crystal; system; method; remark; result
Sc on the Al site at the coincidence interface between Al3Sc(111) and O-terminated α-quartz SiO2(0001); antisite occupying an Al site 0.5 Å from the interface plane, one per 0.87 nm², surface cells matched 3:4, rotated by 30°, SiO2 strained 1.7% and 1.7%; DFT-r2SCAN; "not checked against measurements; an idealized interface, with no sites tried inside the SiO2; the partner has distorted; a lower structure may exist"; E_seg relative to a substitutional site in bulk Al3Sc (negative if bound) -1.50 eV
Si substituting for Al at the Σ5 (310)[001] symmetric tilt grain boundary in L1_2-Al3Sc; one Al atom replaced by solute per 1.06 nm² of GB, 2.4 Å from the boundary plane; DFT-r2SCAN; not checked against measurements; E_seg relative to a substitutional site in bulk Al3Sc (negative if bound) -0.19 eV
Si substituting for Sc at the coincidence interface of Al3Sc(111) with N-terminated TiN(111); one solute atom per 0.87 nm², matched at 1:4 surface cells, rotated by 0°, TiN strained by -3.4% and -3.4%; DFT-r2SCAN; "not checked against measurements; an idealized interface, with no sites tried inside the TiN"; minimum segregation energy over all sites, relative to a substitutional site in bulk Al3Sc (negative if bound) -0.79 eV
Cl substituting for Al at the coincidence interface of Al3Sc(111) with Ru(0001); one solute atom per 0.87 nm², matched at 3:13 surface cells, rotated by 16.1°, Ru strained by 2.7% and 2.7%; DFT-PBEsol; "not checked against measurements; an idealized interface, with no sites tried inside the Ru; the two sides sheared, so it depends on the coverage"; minimum segregation energy over all sites, relative to a substitutional site in bulk Al3Sc (negative if bound) -0.90 eV
substitutional Cl on Sc sites at the Al3Sc(111)/TaN(0001) interface (WC-type TaN, Ta-terminated); area per solute 0.87 nm², supercell with 1:4 surface cells, rotation angle 0°, in-plane strains in TaN of -1.6% and -1.6%; DFT-r2SCAN; "not checked against measurements; an idealized interface, with no sites tried inside the TaN"; minimum segregation energy over all sites, relative to a substitutional site in bulk Al3Sc (negative if bound) -1.18 eV